ytterbium dodecaboride [#225] by r2SCAN meta-GGA => formation energy -0.23 eV per atom
MnP-type molybdenum monoarsenide [#62] by r2SCAN meta-GGA => formation energy -0.27 eV per atom
NiScSn [#62] by r2SCAN meta-GGA => formation energy -0.64 eV per atom
Cd3SSe2 [#9] by r2SCAN meta-GGA => formation energy -0.78 eV per atom
Cu16FeGa15S8Se24 [#1] by r2SCAN meta-GGA => formation energy -0.59 eV per atom
HgBeTe2 [I-42d] by HSE06+D3 => formation energy -0.31 eV per atom
delta-Y2S3 [P21/m] by r2SCAN meta-GGA => formation energy -2.40 eV per atom [measured: formation enthalpy -1180 kJ/mol (298 K)]
CdFe3O32P8Zn8 [#2] by r2SCAN+U => formation energy -2.20 eV per atom
BaO6PbTi2 [#38] by r2SCAN meta-GGA => formation energy -2.98 eV per atom
UH2I2 [P-3m1] by r2SCAN+rVV10 => formation energy -0.81 eV per atom
ZrRhCu2 [Pmmn] by r2SCAN meta-GGA => formation energy -0.44 eV per atom
In2IrSr [#63] by r2SCAN meta-GGA => formation energy -0.53 eV per atom
In5As3S3 [Pmm2] by r2SCAN+rVV10 => formation energy -0.49 eV per atom
Cr4Re [I4/m] by r2SCAN meta-GGA => formation energy 0.07 eV per atom
F6PdSn [#148] by r2SCAN meta-GGA => formation energy -2.23 eV per atom
O16OsZn15 [#1] by r2SCAN meta-GGA => formation energy -1.45 eV per atom